bare Cu(111) versus hydroxylated monoclinic HfO2(-111), with 2.3 terminal OH and 2.3 bridging OH per nm², initial uptake of (cyclopentadienyl)tris(dimethylamido)hafnium with no inhibitor, precursor partial pressure 10 Pa by transition-state theory on r2SCAN+rVV10 (no better than guessing on published processes) (remark: this method missed its lab check on sticking probabilities; first steps on ideal surfaces, not a film's selectivity; this approach missed its lab check on selectivity; uptake on Cu(111) may be too high) -> log10 of the uptake rate on Cu(111) over that on crystalline HfO2 (150 °C) 0.0, log10 of the uptake rate on Cu(111) over that on crystalline HfO2 (250 °C) -0.1, log10 of the uptake rate on Cu(111) over that on crystalline HfO2 (350 °C) -0.7